Calculated properties

Calculations on Cl bound to the Mo vacancy in Mo2C (Pbcn) with r²SCAN (remark: not checked against measurements; the lowest interstitial has a host atom off its site, which may take a high barrier to reach; in the undisturbed crystal it would dissolve less, bind to vacancies more strongly and perhaps move faster) yield a log10 of the vacancy-to-host-atom ratio at which half of the chlorine is trapped at 100 °C of -54.3, a log10 of the vacancy-to-host-atom ratio at which half of the chlorine is trapped at 400 °C of -30.2 and a log10 of the vacancy-to-host-atom ratio at which half of the chlorine is trapped at 800 °C of -19.1.

With r²SCAN, we obtain for Cl bound to the Ta vacancy in TaB2 (P6/mmm) (remark: not checked against measurements; the real crystal is probably full of vacancies, unlike this ideal one; the small cell strains the interstitial, raising its energy) a log10 of the vacancy-to-host-atom ratio at which half of the chlorine is trapped at 100 °C of -60.2, a log10 of the vacancy-to-host-atom ratio at which half of the chlorine is trapped at 400 °C of -33.9 and a log10 of the vacancy-to-host-atom ratio at which half of the chlorine is trapped at 800 °C of -21.8.